Simulation summary

According to r²SCAN, LaTi3NbN5 in Cmc21 has a mean atomic volume of 13 Å^3/atom.
According to r²SCAN, the (11-21) surface of ZnTa2O6 in P321 has a surface energy per unit area of 1.0 J/m^2.
At the r²SCAN level, L10 NiCu shows a magnetic moment per atom of 0.2 μB per atom.
At the r2SCAN+U level, BiNiO3 in R3c shows a bulk modulus of 119 GPa.
According to r2SCAN+D4, the (100) facet of Au2TeO6 in P21/c has an ionization potential of 7.6 eV.
At the r2SCAN+rVV10 level, Si3Te4 in R-3m shows a crystallographic density Dx of 5.55 g/cm^3, a formation energy with respect to competing phases of 187 meV per atom, an atomization energy per atom of 3.40 eV/atom and a N(EF) of 0.42 per eV per atom.
According to HSE06, BaLa2O4 in Fd-3m has a computed smallest direct gap of 4.86 eV, a computed band gap including spin-orbit coupling of 4.82 eV, a crystallographic density Dx of 5.56 g/cm^3 and a formation energy with respect to competing phases of -2 meV per atom.
At the r²SCAN level, Sc6Cu17Al7 in Fm-3m shows a magnetic moment per atom of 0.0 μB per atom.
According to r²SCAN, Na2CoN in P-3m1 has a mean atomic volume of 16 Å^3/atom.
At the r²SCAN level, the (132) facet of HfReN3 in Cmcm shows a WF of 4.2 eV.
According to r²SCAN, pyrochlore Tl2Ge2O7 has a mean atomic volume of 11 Å^3/atom.
At the r²SCAN level, the (10-11) facet of MgZn4S5 in P3m1 (remark: may be polar) shows a surface energy per unit area of 0.6 J/m^2.
According to r²SCAN, Ba4GeO in Cmcm has a formation energy per atom of -1.2 eV/atom.
According to r²SCAN, MoB6O12 in R-3 has a mean atomic volume of 11 Å^3/atom.
According to r²SCAN, the (111) surface of FeCoB8 in Pmn21 has a surface energy per unit area of 2.0 J/m^2.
At the r2SCAN+rVV10 level, Zn4Be3H4Te5 in P-4 shows a magnetic moment per atom of 0.0 μB per atom.